Calculated properties

ordered Mg0.5Cd0.5Se [I-42d, No. 122] by rSCAN (remark: doubtful: it includes the strain energy of another functional's geometry) → formation energy -1.11 eV/atom
Ga3BP3Sb [P3m1, No. 156] by PET-OMat-S (machine-learned potential) → formation energy -0.02 eV/atom
TaSiC2 [P3m1, No. 156] by SCAN → formation energy 0.05 eV/atom
ordered CoGe0.25Si0.75 [R3, No. 146] by SCAN (remark: doubtful: it includes the strain energy of another functional's geometry) → formation energy -0.42 eV/atom